| compound | case | method | remark | smallest interatomic distance between non-bonded adsorbate H and surface H atoms [Å] | largest-magnitude change in C-H bond length on adsorption (signed) [Å] | largest-magnitude change in C-O bond length on adsorption (signed) [Å] | largest-magnitude change in O-H bond length on adsorption (signed) [Å] |
|---|---|---|---|---|---|---|---|
| acetic acid adsorbed on Si(111), with one H on each top Si atom | non-dissociative adsorption, θ = 0.87 nm⁻² | r2SCAN+rVV10 | at best metastable, as a reacted form is lower in r2SCAN+rVV10 | 1.89 | 0.007 | -0.005 | 0.004 |